RuRh [P4/mmm] by RPA@r2SCAN → ΔE_mix vs. Fm-3m Rh and Fm-3m Ru 23.29 meV/atom